DFT results

When bis(ethylcyclopentadienyl)ruthenium adsorbed on a full inhibitor layer of chlorotrimethylsilane (bound by SiMe3Cl → SiC3H8Cl* + ½ H2; 1.9 per nm²), less one molecule per cell, on clean (0001) surface of ruthenium (1.57 nm² cell) is calculated with transition-state theory on optB88-vdW//r2SCAN+rVV10 (remark: not checked against measurements; the inhibitors move aside, over an unknown barrier; the reference layer relaxed to a lower form; with estimated vibrations), the Arrhenius activation energy of molecular desorption at 250 °C is 1.67 eV, the base-10 logarithm of the rate constant for desorption of the intact molecule in s⁻¹ at 150 °C is -1.4, the base-10 logarithm of the rate constant for desorption of the intact molecule in s⁻¹ at 250 °C is 2.4 and the base-10 logarithm of the rate constant for desorption of the intact molecule in s⁻¹ at 350 °C is 5.0.

When an Alᵢ center in Al₃Lu (Pm-3m) (in an open site, not as a dumbbell, lowest such form found) is calculated with r2SCAN + dilute-defect thermodynamics with r2SCAN vibrations (remark: not checked against measurements), the log₁₀ of the thermal-equilibrium defect concentration per lattice site at 400 °C at exact stoichiometry is -12.6, the log₁₀ of the thermal-equilibrium defect concentration per lattice site at 400 °C for an 0.2 at.% Al excess is -10.2 and the log₁₀ of the thermal-equilibrium defect concentration per lattice site at 400 °C for an 0.2 at.% Lu excess is -15.6.

When a Zn_In center in ordered In₀.₁₂₅Al₀.₈₇₅N (Cm) (an ordered alloy) is calculated with DD-RSH-CAM, the d_NN(Zn–N) at q = +1 is 1.91 angstrom, the displacement of Zn from the lattice site in charge state +1 is 0.13 angstrom, the d_NN(Zn–N) at q = 0 is 1.95 angstrom, the displacement of Zn from the lattice site in charge state 0 is 0.18 angstrom, the d_NN(Zn–N) at q = -1 is 2.01 angstrom and the displacement of Zn from the lattice site in charge state -1 is 0.01 angstrom.

When the gas-phase reaction HfBr(NMe2)3 → HfBr(NMe2)2 + NMe2 is calculated with ωB97M(2)//PBE0-D3(BJ) (remark: not checked against measurements), the reaction enthalpy for bond cleavage at 298 K is 412.9 kJ/mol.